First-principles data

zirconium nickel boride ZrNi$_{5}$B$_{2}$ (space group Amm2) / r2SCAN meta-GGA / volume: 10.5 Å³ per atom
potassium protactinium oxide KPaO$_{3}$ (space group Pm$\bar{3}$m) / r2SCAN meta-GGA / formation energy: -3.37 eV atom⁻¹
SnGe$_{3}$Te$_{4}$(21$\bar{3}$1) (space group R3m) / r2SCAN+rVV10 / surface energy γ: 0.42 J/m²
cadmium beryllium telluride CdBe$_{4}$Te$_{5}$ (space group I$\bar{4}$) / HSEsol / static dielectric constant ε$_{0}$: 8.6
Fe-Pt compound Fe$_{13}$Pt$_{3}$ (space group Amm2), (001) surface / r2SCAN meta-GGA / surface energy γ: 2.21 J/m²
MgB$_{2}$C$_{2}$ (space group Pnnm) / r2SCAN meta-GGA / ρ: 2.53 g/cm³ / formation energy ΔE$_{cp}$ relative to the most competing phases: -113 meV/atom / atomization energy per atom: 6.09 eV atom⁻¹
silver cadmium aluminum telluride AgCdAlTe$_{3}$ (space group I$\bar{4}$2d) / r2SCAN meta-GGA / shear modulus G: 16 GPa / E: 43 GPa
GaCuSeS (space group I2$_{1}$2$_{1}$2$_{1}$) / derived from AMSET without the carriers' screening of phonons (r2SCAN's bands fitted to HSE06's, with spin-orbit coupling), and from the phonons' Boltzmann equation (r2SCAN) / maximum n-type thermoelectric figure of merit at 300 K using the computed κ$_{L}$: 0.0202
lanthanum zinc oxide La$_{2}$ZnO$_{4}$ (space group Cmce) / r2SCAN with the gap of HSE06, with independent particles / n$_{max}$ at 532 nm: 2.16
titanium aluminum carbide TiAl$_{3}$C$_{3}$ (space group P6$_{3}$/mmc) / r2SCAN meta-GGA / current spin polarization (I$_{maj}$ − I$_{min}$)/(I$_{maj}$ + I$_{min}$): 0.00 % / minimum plasma frequency over all directions: 0.69 eV / largest principal plasma frequency: 4.57 eV / ρ$_{0λ}$: 19.3 10⁻¹⁶ Ω m² / resistivity–mean free path product along the most favorable axis: 13.0 10⁻¹⁶ Ω m² / ρ × λ (worst-case axis): 545.8 10⁻¹⁶ Ω m²
PON(100) (space group I2$_{1}$2$_{1}$2$_{1}$) / r2SCAN+rVV10 (remark: may be polar) / surface energy γ: 2.12 J/m²
CdSb-type ZnAs, temperature: 600, carriers: electrons, doping: 19 / AMSET, without screening, in r2SCAN with spin-orbit coupling / μ$_{n}$ at 600 K from AMSET: 167 cm² V⁻¹ s⁻¹ / n-type Seebeck coefficient S (10¹⁹ cm⁻³, 600 K, AMSET): -349 μV/K / maximum n-type power factor at 600 K (AMSET): 51.6 μW/(cm K²)
ScCuSeS (space group P3m1) / r2SCAN meta-GGA / high-frequency dielectric constant ε$_{∞}$ (r2SCAN): 10.17
Na2LiAu4 (space group R-3m) / r2SCAN meta-GGA / volume: 20.1 Å³ per atom
Ca-Al compound Ca$_{3}$Al (space group Pnma) / r2SCAN meta-GGA (remark: the magnetic order is undecided) / maximum local magnetic moment: 0.09 μ_B / magnetization: 0.08 T / magnitude of the spin polarisation of the Fermi-level density of states: 64 %
lanthanum platinum germanide LaPtGe (space group I4$_{1}$md) / r2SCAN meta-GGA / formation energy: -1.21 eV atom⁻¹
Fe2Co5 (space group C2/m) / r2SCAN meta-GGA / maximum local magnetic moment: 3.00 μ_B / magnetization: 2.26 T / magnitude of the spin polarisation of the Fermi-level density of states: 62 % / energy change from FM to the most stable non-FM ordering: 165 meV per magnetic atom
Cu2GaAlO4 (space group P-3m1) / r2SCAN meta-GGA / BTE-calculated LTC along the a axis at 300 K using r2SCAN: 32.56 W/m-K / lattice contribution to the thermal conductivity along b at 300 K (Boltzmann transport, r2SCAN meta-GGA): 32.56 W/m-K / r2SCAN BTE lattice thermal conductivity along c at 300 K: 52.48 W/m-K / phonon mean free path at which the normalized cumulative κ$_{L}$ reaches 0.5 (BTE with r2SCAN, T = 300 K): 142.7 nm / Tr(κ$_{L}$)/3 of the isotopically pure material at 300 K (BTE, r2SCAN functional): 39.83 W/m-K / four-phonon (4ph) share of scattering among the phonons responsible for heat transport at 300 K from the Peierls–Boltzmann equation in r2SCAN: 9.0 %
strontium calcium tin nitride Sr$_{2}$CaSn$_{2}$N$_{2}$ (space group P2$_{1}$/m) / PBEsol with the coupling to phonons / electronic specific heat coefficient γ: 3.58 mJ/(mol K²)
Al$_{2}$Mg$_{2}$Po$_{5}$ (space group P$\bar{3}$m1) / r2SCAN+rVV10 / shear modulus G: 15 GPa / E: 39 GPa
Zr2Ta2C3 (space group R-3m), spin-orbit: if heavy / Eliashberg theory (on r2SCAN's linear response, with PBEsol's spin-orbit correction) / T$_{c}$ (isotropic Migdal–Eliashberg): 0.0 K / anisotropic Eliashberg T$_{c}$ (r2SCAN, with any spin-orbit correction): 0.0 K / total EPC strength: 0.32 / r2SCAN logarithmically averaged phonon energy ħω_log, with the spin-orbit coupling correction if any: 35.6 meV / electronic heat capacity coefficient calculated with r2SCAN, after any correction for spin-orbit interaction: 4.97 mJ/(mol K²) / λ⟨ω²⟩ (r2SCAN, with any SOC correction): 803 meV²
Ta-Pd compound TaPd$_{3}$ (space group Pm$\bar{3}$m) / r2SCAN meta-GGA / ρ: 13.57 g/cm³ / formation energy ΔE$_{cp}$ relative to the most competing phases: 187 meV/atom / atomization energy per atom: 5.34 eV atom⁻¹ / DOS at the Fermi level: 1.27 per eV per atom
potassium zinc antimonide KZnSb (space group P6$_{3}$/mmc) / G0W0 with spin-orbit coupling / calculated band gap: 1.29 eV
CsSbO$_{3}$ (space group R$\bar{3}$) / HSE06+D3 / calculated band gap: 4.58 eV